## inverse perovskite lithium strontium hydride
BSE on r2SCAN results
linear dichroism of the Li K edge: 0.000 Mb
depth of the Li K edge's first peak under the conduction band by the Bethe-Salpeter equation: -0.5 eV

## Li(NH₃)Cl (monoamminelithium chloride) (space group Cmc2₁)
BSE on r2SCAN results
linear dichroism of the Li K edge: 7.05 Mb
depth of the Li K edge's first peak under the conduction band by the Bethe-Salpeter equation: 0.8 eV